Within DFT (LDA), IrPd₃ (I4/mmm, tetragonal) (remark: doubtful: it includes the strain energy of another functional's geometry) is found to have a formation energy of 0.1 eV per atom.
Within DFT (PBEsol), Sn₃Si₂Ge₂C₃ (Cm, monoclinic) is found to have a formation energy of 0.5 eV per atom.
Within DFT (r2SCAN), CaZr₂Ag₂ (I4/mmm, tetragonal) is found to have a formation energy of 0.1 eV per atom.
ZrNi₂Zn₃ (P6/mmm, hexagonal) was studied in N12, where its formation energy equals -0.3 eV per atom.
CdPdAu₆ (I4/mmm, tetragonal) was studied in hybrid DFT (HSE06), where its formation energy equals -0.2 eV per atom.
LuZnAl (Imma, orthorhombic) was studied in hybrid DFT (HSE06) (remark: doubtful: it includes the strain energy of another functional's geometry), where its formation energy equals -0.4 eV per atom.
AgNi (Pm3̄m, cubic) was studied in DFT (r2SCAN), where its formation energy equals 0.4 eV per atom.
Within PET-OMat-S (machine-learned potential), Ba₂VS₂Se₂ (I4/mmm, tetragonal) is found to have a formation energy of -1.5 eV per atom.
Within SCAN, InPS₂Se₂ (C2, monoclinic) (remark: doubtful: it includes the strain energy of another functional's geometry) is found to have a formation energy of -0.4 eV per atom.
Within DFT (r2SCAN), LaTaO₄ (I4₁/amd, tetragonal) is found to have a formation energy of -3.5 eV per atom.
YAu₂Si₂ (I4/mmm, tetragonal) was studied in DFT (r2SCAN), where its formation energy equals -0.6 eV per atom.
Ca₄PBiBr₂ (P2/m, monoclinic) was studied in DFT (LDA) (remark: doubtful: it includes the strain energy of another functional's geometry), where its formation energy equals -1.5 eV per atom.
Within DFT (r2SCAN), MgCu₂S₂ (P3̄m1, trigonal) is found to have a formation energy of -0.8 eV per atom.
BaIn₂ (P6/mmm, hexagonal) was studied in hybrid DFT (HSE06), where its formation energy equals -0.5 eV per atom.
Ga₅As₃Sb₂ (R3m, rhombohedral) was studied in PET-MAD-S 1.6+D3(BJ) (machine-learned potential), where its formation energy equals -0.3 eV per atom.
RbCsPtF6 (P312) was studied in DFT (r2SCAN), where its formation energy equals -2.3 eV per atom.